Simulation summary

MoSSe (space group #8), biaxial ε∥ = +1%, (100) plane by GFN1-xTB (tight binding) (remark: doubtful: it relaxed to a cell whose proportions differ from the given one's by over 8%) -> harmonic average of the effective mass of holes over crystal directions 1.250 m_0, ΔE vs. the undeformed cell 1.980 meV/atom, avg. in-plane stress (+ = tension) 1.637 GPa
Ge3Hf3N8 (space group P-6) by DFT-r2SCAN (remark: doubtful) -> harmonic average of the effective mass of holes over crystal directions 1.373 m_0
TlGeI₃ (space group #160) by DFT-PBEsol -> harmonic average of the effective mass of holes over crystal directions 0.074 m_0
silicon dioxide (space group #182), biaxial ε∥ = +0.75%, (112̄0) plane by PBE+D3 (remark: doubtful) -> harmonic average of the effective mass of holes over crystal directions 1.737 m_0
ZrSi₃O₈ (space group #42), biaxial ε∥ = -1.5%, (100) plane by GLLB-SC (remark: doubtful) -> harmonic average of the effective mass of holes over crystal directions 2.672 m_0
CsP₂BiSe₆ (space group #4) by DFT-PBE (remark: doubtful) -> harmonic average of the effective mass of holes over crystal directions 2.769 m_0
Sn₃GeO₈ (space group #12), [010] axis strained uniaxially by -0.8% by DFT-PBEsol -> harmonic average of the effective mass of holes over crystal directions 1.426 m_0, ΔE vs. the undeformed cell 0.780 meV/atom, tension-positive uniaxial stress -2.606 GPa
Zn₂InAl₃O₈ (space group #166) by DFT-r2SCAN -> harmonic average of the effective mass of holes over crystal directions 1.765 m_0
PbGeSSe (space group #31), sheared by +3% between the [001] and [100] axes by DFT-PBEsol -> harmonic average of the effective mass of holes over crystal directions 0.487 m_0, ΔE vs. the undeformed cell 3.416 meV/atom, shear component of the stress tensor 1.564 GPa
Na₂Mg₂CS (space group #99), biaxial ε∥ = +0.75%, (001) plane by PW91 -> harmonic average of the effective mass of holes over crystal directions 0.907 m_0
K₂NiAs₂ (space group #63), biaxial ε∥ = +2.4%, (100) plane by DFT (LDA) (remark: doubtful: the gap is so narrow that the bands may be inverted) -> harmonic average of the effective mass of holes over crystal directions 1.931 m_0
GeSi7 (space group R3m) by GFN1-xTB (tight binding) -> harmonic average of the effective mass of holes over crystal directions 0.287 m_0